Simulation summary

NbOF(OH)3(H2O)⁻ (aq), octahedral, singlet; B3LYP-D4/C-PCM with 12 explicit outer waters; average bond distance r(Nb–F): 2.020 Å; average Nb=O bond length: 1.743 Å; average Nb–O distance to the hydroxo ligands: 2.006 Å; d_avg(Nb–OH₂): 2.505 Å; number of solute–outer water hydrogen bonds with the solute as donor: 5; total number of HBs accepted from the outer solvating waters: 7
[NbF5(H2O)2]⁰(aq), pentagonal bipyramidal, singlet; B3LYP-D4/C-PCM with 12 explicit outer waters; average bond distance r(Nb–F): 1.944 Å; d_avg(Nb–OH₂): 2.135 Å; number of solute–outer water hydrogen bonds with the solute as donor: 4; total number of HBs accepted from the outer solvating waters: 4